Simulation summary

At the rev-vdW-DF2 level, SiH$_{3}$CH$_{3}$ adsorbed on Si-terminated PtSi(011) (b < a < c) precovered with 5.1 F nm⁻² (supercell area of 1.58 nm²) (remark: it may split as it lands) shows a shortest bond from adsorbate H to surface Pt of 1.98 Å, a C-H bond length within the adsorbate of 1.10 Å, a C-Si bond length within the adsorbate of 1.86 Å and a longest Si-H bond length within the adsorbate of 1.57 Å.